Calculated properties

Crystal  Case  Theory  Remark  Net Mo growth per cycle (100 °C) [atoms/nm²]  Net Mo growth per cycle (200 °C) [atoms/nm²]  Net Mo growth per cycle (300 °C) [atoms/nm²]  Net Mo growth per cycle (400 °C) [atoms/nm²]
thermal ALD of Mo on Mo(110) from MoOCl4, then chd  doses: 10 Pa for 2 s then 100 Pa for 10 s, with 5 s purges, chd: 1,3-cyclohexadiene  a mean-field microkinetic model on RPBE//rev-vdW-DF2 (worse than guessing on published processes)  this model missed its lab check; saturation is unsure, as dense layers rebuild the surface; no growth of Mo, with solid Mo4O11 favoured; that may be false, as this functional puts deposition too far uphill  0.00  0.00  0.00  0.00